Simulation summary

Task: estimate the GGA-PBEsol result for AlGeP (space group P3m1, no. 156).
Answer: atomic volume 21.3 Å³/atom

Task: estimate the SevenNet-0 (machine-learned potential) result for Nb₂Cu (space group I4/mcm, no. 140).
Answer: E_form 0.05 eV atom⁻¹

Q: What does GGA-PBEsol give for Ag2BiAsO6 (space group C2) (+2.4% uniaxial strain along [100])?
A: The atomic volume is 13.6 Å³/atom.

Task: estimate the GGA-PBEsol result for ZrMo₃S₆Te₂ (space group P3m1, no. 156).
Answer: calculated bandgap 0.00 eV